We ran PET-OMat-S (machine-learned potential) on orthorhombic iridium palladium silicide IrPdSi2 [Pmn2_1, No. 31] and found that its volume is 14.8 Å3/atom.